BN in F-43m, Mn on B's site, charge +2, spin 1, about Td symmetry, nucleus: B with 4 N at 1.56 to 1.58 Å, 4.44 Å from the atom with the most spin, mean of 12 alike | r²SCAN on HSE06 geometries (remark: in a test radical the isotropic part was over 25% off the all-electron value) | isotropic ¹¹B hyperfine coupling constant: 0.05 MHz | b(¹¹B) (A∥ = a + 2b): 0.29 MHz
MgO, substitutional B impurity at the Mg site adjacent to a substitutional N impurity at the O site (BMg–NO), charge -1, spin 1/2, about Cs symmetry, nucleus: B with 1 N at 1.42 Å, 1 O at 1.50 Å and 1 Mg at 2.38 Å, part of the defect and with the most spin | HSE06 hybrid DFT (remark: this charge is never the stable one; in a test radical the isotropic part was over 25% off the all-electron value) | isotropic ¹¹B hyperfine coupling constant: 771 MHz | b(¹¹B) (A∥ = a + 2b): 33.6 MHz
4H-SiC in P6_3mc, no. 186, substitutional B impurity at the C site adjacent to a substitutional P impurity at the C site (BC–PC), 4H polytype, charge +1, spin 1/2, on the quasi-cubic site of C and the quasi-cubic site of C, about C1 symmetry, nucleus: B with 4 Si at 1.93 to 2.01 Å, part of the defect and with the most spin | PBEsol on HSE06 geometries | isotropic ¹¹B hyperfine coupling constant: 10.3 MHz | b(¹¹B) (A∥ = a + 2b): 16.7 MHz | boron-11 quadrupole coupling constant (QCC): 1.51 MHz | local spin population from Voronoi analysis: 0.243 electrons
Si2N2O in Cmc21, B on Si's site next to N on O's site, charge +1, spin 1/2, about C1 symmetry, nucleus: B with 3 N at 1.47 to 1.48 Å, part of the defect, 3.42 Å from the atom with the most spin | r²SCAN on HSE06 geometries (remark: in a test radical the isotropic part was over 25% off the all-electron value) | isotropic ¹¹B hyperfine coupling constant: -0.04 MHz | b(¹¹B) (A∥ = a + 2b): 0.52 MHz
AlN, substitutional B impurity at the Al site adjacent to a substitutional B impurity at the Al site (BAl–BAl), charge +1, spin 1/2, about C1 symmetry, nucleus: B with 4 N at 1.60 to 1.66 Å, part of the defect, 1.6 Å from the atom with the most spin | PBEsol on HSE06 geometries | isotropic ¹¹B hyperfine coupling constant: -17.7 MHz | b(¹¹B) (A∥ = a + 2b): 2.11 MHz | boron-11 quadrupole coupling constant (QCC): -0.30 MHz | local spin population from Voronoi analysis: -0.006 electrons